Computed values

rhombohedral LaAlO3 (R-3c), O vacancy
functional: hybrid DFT (HSE06)
double donor level (+/2+) above Ev: 3.53 eV
double donor level (+/2+) below Ec: 1.94 eV
donor level (0/+) above Ev: 3.92 eV
donor level (0/+) below Ec: 1.54 eV